compound & space group & system & functional & result \\
\hline
B20 CoSi & - & [110] axis strained uniaxially by -2.4% & DFT-LDA & volume 10.3 Å³/atom \\
MgZn2Ga3 & Cmmm & - & PBEsol+D3(BJ) & volume 15.7 Å³/atom \\
HfNb₂N & P4/nmm & (001) in-plane biaxial strain of +1% & r2SCAN meta-GGA & strain normal to the (001) plane -0.932 % \\
MoRu₂Co & P4/mmm & - & PET-OMat-S (machine-learned potential) & volume 13.4 Å³/atom \\